DFT results

Mn1 Pd2 Pt1 (P4/mmm), Co(Mn) center, 1 out of 8 | r²SCAN+rVV10 (remark: doubtful: it includes the strain energy of another functional's geometry) | energy of substitution: 1.46 eV
Ca2 Sr1 Te3 (Immm) | HSE03 | calculated smallest direct gap: 2.880 eV
Ta2Mo2C3 (P-1), neutral Ta vacancy, 28-atom cell, from the pure elements | HSE06 hybrid DFT (remark: doubtful: it includes the strain energy of another functional's geometry) | formation enthalpy: 4.00 eV
Au1 Pt9 Rh2 (P4/mmm), Ag(Rh) center, 1 out of 4 | DFT (PBEsol) | energy of substitution: 0.13 eV
Mg1 Rh3 Ti2 (P4/mmm) | OFR2 | near-Fermi-level density of states (DOS, window half-width ≈ 0.4 eV): 0.776 states/eV per atom
Mo3SnS6Se2 (P3m1) | r2SCAN meta-GGA | near-Fermi-level density of states (DOS, window half-width ≈ 0.4 eV): 0.057 states/eV per atom
chalcopyrite ZnSnAs2 (I-42d), Ti substituting for Sn, 1 in 8 | r2SCAN meta-GGA | energy of substitution: -0.46 eV
Gd1 O2 (C2/m), (010) surface, d_slab = 7.8 Å | HISS | largest atomic spin magnetic moment: 6.912 Bohr magnetons